Zn4TeSe3 (space group Cm, monoclinic)
functional: HSE06
calculated band gap: 2.01 eV

InAl3N3As (space group Pm, monoclinic), 16 GPa
functional: HSE06
remark: doubtful
calculated band gap: 0.27 eV

HgGa2PbBr4 (space group C2/m, monoclinic)
functional: evGW0@r2SCAN
calculated band gap: 2.29 eV

Sc2InY2N5 (space group C2/m, monoclinic)
functional: HSE06
calculated band gap: 1.75 eV